DFT results

Within r²SCAN on HSE06 geometries, Mg on the Si site complexed with P on the C site (Mg_{Si}–P_{C}) in 4H-SiC (4H polytype, charge 0, spin 1/2, on the quasi-cubic site of C and the quasi-cubic site of Si, about Cs symmetry, nucleus: Si with 4 C at 1.85 to 1.89 Å, 1.85 Å from the atom with the most spin, mean of 2 alike) (remark: the isotropic part lacks core polarization) is found to have an isotropic ²⁹Si hyperfine coupling a of 26.6 MHz and an axial ²⁹Si hyperfine coupling b (A∥ = a + 2b) of -0.43 MHz.

Within r²SCAN on HSE06 geometries, a Mg interstitial defect (Mgᵢ) in diamond cubic Si (charge +1, spin 1/2, about Td symmetry, nucleus: Si with 4 Si at 2.35 to 2.36 Å, 9.74 Å from the atom with the most spin, mean of 12 alike) (remark: probably depends on the cell's size; sensitive to the k-mesh; the isotropic part lacks core polarization) is found to have an isotropic ²⁹Si hyperfine coupling a of -4.04 MHz and an axial ²⁹Si hyperfine coupling b (A∥ = a + 2b) of -0.28 MHz.